Computed values

We ran r2SCAN+SOC on V(Mg)^{×} (next to 1 La, 6 Mg and 3 Rh) in Mg9LaRh3 in #2 (supercell size: 26 atoms, reference: pure elements) (remark: doubtful: it includes the strain energy of another functional's geometry) and found that its defect formation enthalpy ΔHf is 0.9 eV.
When P(Sb)^{×} (site 2 of 5) in In5AlPSb5 in #1 (supercell size: 36 atoms, reference: pure elements) is calculated with SevenNet-l3i5 (machine-learned potential), the defect formation enthalpy ΔHf is -0.2 eV.